Calculated properties

amorphous form of InGaZnO4, In atom (neighbours O at 2.09, 2.17, 2.25, 2.26 and 2.50 Å; nearest metal Zn at 3.22 Å; 2.15 Å from the defect) with the most spin in its sphere at an O vacancy with one H 4.1 Å away (charge 0; as H on metal; the missing O was bonded to 2 In, 1 Ga and 1 Zn; the metals nearest to the vacant site are In at 1.9 Å, In at 2.1 Å, Zn at 2.2 Å, Ga at 3.3 Å and Ga at 3.4 Å)
functional: LAK on r2SCAN geometries
remark: a learned potential made the glass; it may ionize in a larger cell; this form is never the stable one in HSE06
local s spin magnetization inside the PAW sphere: 0.125 electrons
p-projected spin density integrated over the atomic PAW sphere: 0.083 electrons
d spin density integrated over the atom's PAW sphere: 0.002 electrons